WC predicts that the (010) surface of Hg3Se2Te2Zn (Cm, #8) (10.9 Å film) has an E_vac − E_VBM of 5.0 eV.
DFT-LDA gives a two-dimensional structure of Ga5InSe6 (Cm, #8) (2 layers) (remark: doubtful) an E_vac − E_VBM of 5.7 eV.
r²SCAN predicts that a sheet of WMo3S8 (Pm) (2 layers) (remark: doubtful) has an E_vac − E_VBM of 5.5 eV.
GGA-PBE predicts that the (010) surface of B4N3P (Cm, #8) (6.8 Å film) has an E_vac − E_VBM of 5.6 eV.
PBE+D3(BJ) predicts that a sheet of InGaSe2 (P63mc) (3 layers) (remark: doubtful) has an E_vac − E_VBM of 5.7 eV.
PBE0@PBE predicts that the (001) surface of rocksalt AgCl (11.1 Å film) has an E_vac − E_VBM of 7.1 eV. Experimentally, AgCl (Fm-3m) has an ionisation energy of 6 eV (photoemission threshold).
GGA-PBEsol predicts that Sn on the Sb site (SnSb) (site 2 of 2) in a sheet of BiBr4O4Sb3 (1 in 6) (remark: doubtful) has an E_vac − E_VBM of 5.9 eV.
HSE06@PBE gives a two-dimensional structure of GaS an E_vac − E_VBM of 6.7 eV.
SCAN predicts that a two-dimensional structure of Bi2MnTe4 (R-3m, #166) (2 layers) has an E_vac − E_VBM of 4.6 eV.
HSE06@PBE predicts that the (11-20) surface of ordered In0.5Ga0.5P (P3m1, #156) (4.0 Å film) has an E_vac − E_VBM of 6.1 eV.
PBE+D3(BJ) predicts that the (0001) surface of beta-Si3N4 (P63/m) (7.3 Å film) has an E_vac − E_VBM of 5.8 eV.
SCAN gives the (001) surface of NaCl-type MgSe (13.6 Å film) an E_vac − E_VBM of 5.6 eV.